Task: estimate the HSE03 result for the (100) surface of LiLaSn2 (Cmcm) (11.3 Å film).
Answer: density of states within about 0.2 eV of the Fermi level 0.379 states/eV per atom